{"formula": "a free-standing (-101) film of 8 cation layers cut from monoclinic (P21/c) HfO2", "case": "with 3 HCl taken up on each face per 35 Å² cell", "xc": "LDA on r2SCAN+rVV10 geometries", "remark": "not checked against measurements", "surface energy (mean of both faces, relative to the crystal and free HCl at 0 K) [J/m2]": -0.39, "energy relative to the bulk monoclinic (P21/c) phase and free HCl at 0 K [meV per cation]": -104.4}
{"formula": "α-cristobalite SiO2(101) surface with 4.9 single silanol groups per nm²", "case": "band of the symmetric Mo-Cl stretch of Cl bonded to Mo (one mode per cell) at the reacting site before the step O-MoCl4* + H2S → O-MoCl3(SH)* + HCl (earlier: MoCl5 binds at O-H and loses Cl as HCl), 1.6 nm² cell", "xc": "PBEsol", "remark": "not checked against measurements", "infrared intensity (per cell, field normal to the surface) [km/mol]": 23}